Calculated properties

When La9Cr2Ti4N18 (space group C2/m, No. 12) is calculated with DFT (r2SCAN), the modulus of rigidity is 73 GPa and the modulus of elasticity in tension is 189 GPa.
When BaSc2Se4 (space group P2/m, No. 10) is calculated with DFT (r2SCAN), the modulus of rigidity is 28 GPa and the modulus of elasticity in tension is 69 GPa.
We ran DFT (r2SCAN) on Ca2Sb2O7 (space group Imma) and found that its modulus of rigidity is 96 GPa and its modulus of elasticity in tension is 240 GPa.
When cubic perovskite PbVO3 is calculated with DFT (r2SCAN), the modulus of rigidity is 90 GPa and the modulus of elasticity in tension is 234 GPa.